Simulation summary

Formula, System, Method, Remark, Reaction enthalpy at 298 K [eV]
the reaction Ru(CH3)Cp(CO)2(g) + 6 NH3(g) → Ru(s) + 6 HCN(g) + 2 CO(g) + 10 H2(g), -, ωB97M(2) with measured sublimation enthalpies, the same calculation in ωB97M-V missed its lab check, 11.50
reaction Cu(acac)2(g) + 2 [AlI3]2(g) + 4 H2(g) → CuAl2(s) + 2 Al(acac)I2(g) + 8 HI(g), acac: acetylacetonate, ωB97M(2) with measured sublimation enthalpies and rev-vdW-DF2's formation energy of the solid, the same calculation in ωB97M-V missed its lab check, 3.74
the reaction 2 Ni(Me-amd)2(g) + SiH3Cl(g) → Ni2Si(s) + 3 HMe-amd(g) + CH3NCCH2(g) + HCN(g) + H2(g) + HCl(g), "HMe-amd: N,N'-dimethylacetamidine, Me-amd: N,N'-dimethylacetamidinate", CCSD(T) with measured sublimation enthalpies and rev-vdW-DF2's formation energy of the solid, -, 0.27
reaction Ir(MeCp)(cod)(g) + 127/8 O2(g) → Ir(s) + 14 CO2(g) + 23/4 H2(g) + 15/4 H2O(g), "cod: 1,5-cyclooctadiene", CCSD(T) with measured sublimation enthalpies, -, -68.52
reaction 4 Ru(acac)3(g) + 26 Al(CH3)2Cl(g) + 12 H2(g) → Ru4Al13(s) + 13 Al(CH3)Cl2(g) + 6 CH3CCC(CH3)O(g) + 6 CH3CHO(g) + 6 CH3CCH(g) + 39 CH3(g) + 12 H2O(g), acac: acetylacetonate, ωB97M-V with measured sublimation enthalpies and rev-vdW-DF2's formation energy of the solid, this method missed its lab check, 79.89
the reaction TiBr4(g) + 3/2 SiH3Cl(g) → TiSi(s) + 1/2 SiHCl3(g) + 4 HBr(g), -, CCSD(T) with measured sublimation enthalpies and rev-vdW-DF2's formation energy of the solid, -, 2.45
reaction 1/2 [RhCl3]2(g) + 1/2 B2H6(g) → Rh(s) + BCl3(g) + 3/2 H2(g), -, CCSD(T) with measured sublimation enthalpies, -, -3.93
reaction 1/2 [NiCl2]2(g) + 1/3 SiH3CH3(g) → Ni(s) + 1/3 SiCl3CH3(g) + HCl(g), -, ωB97M-V with measured sublimation enthalpies, this method missed its lab check, -1.47
reaction Nb(N(CH3)2)5(g) + 2 SiHCl3(g) → NbSi2(s) + 5 CH3NCH2(g) + 1/2 H2(g) + 6 HCl(g), -, ωB97M(2) with measured sublimation enthalpies and rev-vdW-DF2's formation energy of the solid, the same calculation in ωB97M-V missed its lab check, 8.32
the reaction WOCl4(g) + 2 SiCl4(g) + 7 H2(g) → WSi2(s) + 12 HCl(g) + H2O(g), -, ωB97M(2) with measured sublimation enthalpies and rev-vdW-DF2's formation energy of the solid, the same calculation in ωB97M-V missed its lab check, 5.91
reaction Ni(CH2CHCH2)Cp(g) + 2 SiH4(g) → NiSi2(s) + 8/5 CpH(g) + 21/5 H2(g), -, ωB97M(2) with measured sublimation enthalpies and rev-vdW-DF2's formation energy of the solid, the same calculation in ωB97M-V missed its lab check, -0.32
the reaction Ti(CH3)2Cp2(g) + 2 SiH3N(CH3)2(g) → TiSi2(s) + 2 CH3NCH2(g) + 6 C2H4(g), -, ωB97M(2) with measured sublimation enthalpies and rev-vdW-DF2's formation energy of the solid, the same calculation in ωB97M-V missed its lab check, 3.51
reaction 3 Rh(CH2CHCH2)3(g) + 4/3 Si3H8(g) → Rh3Si4(s) + 9 CH3CHCH2(g) + 5/6 H2(g), -, CCSD(T) with measured sublimation enthalpies and rev-vdW-DF2's formation energy of the solid, -, -12.21
the reaction 1/2 [CoCl2]2(g) + 3 Si2Cl6(g) → CoSi(s) + 5 SiCl4(g), -, ωB97M(2) with measured sublimation enthalpies and rev-vdW-DF2's formation energy of the solid, the same calculation in ωB97M-V missed its lab check, -3.51
net reaction Mo(CH2CHCH2)4(gas) + 12 O2(gas) → Mo(solid) + 12 CO2(gas) + 10 H2(gas), -, ωB97M(2) with measured sublimation enthalpies, the same calculation in ωB97M-V missed its lab check, -51.05
the reaction TaCp(CO)4(g) + 9/2 [Al(CH3)2Cl]2(g) + 5 H2(g) → Al3Ta(s) + 6 Al(CH3)3(g) + CpH(g) + 4 CO(g) + 9 HCl(g), -, ωB97M-V with measured sublimation enthalpies and rev-vdW-DF2's formation energy of the solid, this method missed its lab check, 17.97